Calculated properties

r²SCAN+rVV10 run on α-cristobalite SiO2(101) with 4.9 single silanols per nm², band of the antisymmetric deformation of CH3 bonded to N (mixed with the antisymmetric deformation of CH3 bonded to C; 4 modes per cell) at the reacting site after the step O-H* + Mo(NtBu)2(NMe2)2 → O-Mo(NtBu)2(NMe2)* + HNMe2, 1.6 nm² cell (remark: not checked against measurements; the product may have lower forms) finished: infrared band strength per cell for out-of-plane polarisation = 8.7 km/mol